Calculations on BeSeO4 (space group I-4, #82) (temperature: 300, mass of: Se, mass: 16.0) with Boltzmann equation in r²SCAN+rVV10, with Se's mass set to 16 yield an average lattice thermal conductivity at 300 K (BTE, r2SCAN) with the atomic mass of one element changed of 18.73 W/(m K), a largest principal value of the r2SCAN BTE lattice thermal conductivity tensor at 300 K with the mass of one element artificially altered of 19.33 W/(m K), a κ_lat along the lowest-conductivity axis (T = 300 K, BTE, r²SCAN, mass of one atomic species changed) of 17.53 W/(m K), a lattice thermal conductivity anisotropy κ_max/κ_min at 300 K with one element's mass changed (BTE, r2SCAN) of 1.10, an isotopically pure average lattice thermal conductivity at 300 K (r2SCAN, BTE, one element's mass changed) of 18.78 W/(m K) and a mean fractional linewidth ⟨Γ/ω⟩ at T = 300 K from the phonon BTE (r2SCAN, one element assigned a different mass) of 1.01 %.

Calculations on CuPtO2 (copper platinum oxide) (space group Pmna, #53) (temperature: 300, mass of: Pt, mass: 55.9) with Boltzmann equation in r²SCAN+rVV10, with Pt's mass set to 55.9 (remark: without scattering by spins) yield an average lattice thermal conductivity at 300 K (BTE, r2SCAN) with the atomic mass of one element changed of 46.61 W/(m K), a largest principal value of the r2SCAN BTE lattice thermal conductivity tensor at 300 K with the mass of one element artificially altered of 48.88 W/(m K), a κ_lat along the lowest-conductivity axis (T = 300 K, BTE, r²SCAN, mass of one atomic species changed) of 45.45 W/(m K), a lattice thermal conductivity anisotropy κ_max/κ_min at 300 K with one element's mass changed (BTE, r2SCAN) of 1.08, an isotopically pure average lattice thermal conductivity at 300 K (r2SCAN, BTE, one element's mass changed) of 47.48 W/(m K) and a r2SCAN phonon thermal conductivity in the a direction at 300 K from Boltzmann transport theory with one element's mass artificially altered of 45.45 W/(m K).

Calculations on Ge3SiO8 (space group Cmmm) (temperature: 300, mass of: Si, mass: 47.9) with Boltzmann equation in r²SCAN, with Si's mass set to 47.9 yield an average lattice thermal conductivity at 300 K (BTE, r2SCAN) with the atomic mass of one element changed of 41.82 W/(m K), a largest principal value of the r2SCAN BTE lattice thermal conductivity tensor at 300 K with the mass of one element artificially altered of 52.22 W/(m K), a κ_lat along the lowest-conductivity axis (T = 300 K, BTE, r²SCAN, mass of one atomic species changed) of 34.60 W/(m K), a lattice thermal conductivity anisotropy κ_max/κ_min at 300 K with one element's mass changed (BTE, r2SCAN) of 1.51, an isotopically pure average lattice thermal conductivity at 300 K (r2SCAN, BTE, one element's mass changed) of 43.75 W/(m K) and a mean fractional linewidth ⟨Γ/ω⟩ at T = 300 K from the phonon BTE (r2SCAN, one element assigned a different mass) of 0.80 %.